Computed values

As<sub>2</sub>Pt (C2/c, no. 15)
functional: r2SCAN meta-GGA
Debye characteristic temperature from elastic data: 298.5 K
experiment: As2Pt (Pa-3): Debye temperature = 325 K (approximate)

IrO<sub>4</sub>Ta (I4<sub>1</sub>md, no. 109)
functional: HSE06 hybrid DFT
Debye characteristic temperature from elastic data: 446.9 K

AsBGaSb (Pmm2, no. 25)
functional: PET-MAD-S 1.6 (machine-learned potential)
Debye characteristic temperature from elastic data: 373.9 K

AsBiCaMg<sub>2</sub> (P3m1, no. 156)
functional: r2SCAN meta-GGA
Debye characteristic temperature from elastic data: 287.3 K

Al<sub>3</sub>BP<sub>4</sub> (P-4m2, no. 115)
functional: GGA-PBEsol
Debye characteristic temperature from elastic data: 590.1 K

IrRu<sub>2</sub>W (Cmcm, no. 63)
functional: GGA-PBEsol
Debye characteristic temperature from elastic data: 486.7 K

CaYPS (R3m)
functional: GGA-PBEsol
Debye characteristic temperature from elastic data: 435.1 K

MgScCu2 (P4/mmm)
functional: GGA-PBEsol
Debye characteristic temperature from elastic data: 367.6 K

Cu<sub>5</sub>W (R32, no. 155)
functional: GGA-PBEsol
Debye characteristic temperature from elastic data: 292.5 K

GeO<sub>4</sub>Ti (Cmmm, no. 65)
functional: GGA-PBEsol
Debye characteristic temperature from elastic data: 750.1 K

Ag<sub>3</sub>Ba<sub>2</sub>Ga (Pmm2, no. 25)
functional: GGA-PBEsol
Debye characteristic temperature from elastic data: 161.0 K

Gd2La2ON3 (Pm)
functional: SevenNet-l3i5 (machine-learned potential)
Debye characteristic temperature from elastic data: 363.7 K

AgBS<sub>2</sub> (C2/m, no. 12)
functional: GGA-PBEsol
Debye characteristic temperature from elastic data: 268.1 K

SnZnZr<sub>2</sub> (I4/mmm, no. 139)
functional: HSE06 hybrid DFT
Debye characteristic temperature from elastic data: 335.3 K

Hf<sub>2</sub>O<sub>8</sub>TiZr (Immm, no. 71)
functional: r2SCAN meta-GGA
Debye characteristic temperature from elastic data: 561.4 K

B<sub>3</sub>InSb<sub>4</sub> (Cm, no. 8)
functional: MACE-MPA-0 (machine-learned potential)
Debye characteristic temperature from elastic data: 269.5 K